## tetragonal Ti2W2N3 [I4/mmm, no. 139]
LAK results
density of states within about 0.2 eV of the Fermi energy: 0.322 states/eV per atom

## orthorhombic MnFe2SiGe [Pmma, no. 51]
HSEsol results
magnetization M: 1.7 μ_B/atom

## rhombohedral Mo15Sn2Se19 [R-3c, no. 167], -2% (0001) biaxial strain
PET-MAD-S 1.6 (machine-learned potential) results
frequency of the lowest Γ-point optical mode (negative values denote imaginary frequencies): -38.10 cm-1

## tetragonal Ba2Sr2Se3Te [I4/mmm, no. 139], at 4 gigapascals
GGA-PBEsol results
directionally averaged hole effective mass (harmonic mean): 0.340 mₑ

## trigonal Mo3Co2NiSi3 [P3m1, no. 156]
r²SCAN+rVV10 results
E_f: 0.1 eV/atom

## monoclinic Sr5N2Se2 [C2/m, no. 12]
HSE results
average volume per atom: 26 Å³ per atom

## orthorhombic BaPb4Te5 [Immm, no. 71]
SCAN results
remark: doubtful
directionally averaged hole effective mass (harmonic mean): 0.172 mₑ

## cubic ZrTa3C4 [Pm-3m, no. 221]
r²SCAN results
ρ: 12.27 g cm⁻³
mean nearest-neighbor separation: 2.260 Å
lattice parameter a: 4.520 Å
mean distance between the zirconium site and the 6 closest atoms: 2.260 Å

## tetragonal ordered Hf0.8Zr0.2Ag [P4/mmm, no. 123]
r²SCAN+SOC results
E_f: 0.1 eV/atom

## monoclinic PbLaAgSe3 [P2_1/m, no. 11], cell parameters taken from BaLaAgSe3
r²SCAN results
mean nearest-neighbor separation: 2.886 Å
mean distance between the lead site and the 10 closest atoms: 3.575 Å

## triclinic C11H13ClN2O [P-1, no. 2]
r²SCAN+D4 results
computed lowest direct bandgap: 3.335 eV

## triclinic C6H8F4Hg2N2 [P-1, no. 2]
HSE06+D3(BJ) results
remark: doubtful
directionally averaged hole effective mass (harmonic mean): 1.712 mₑ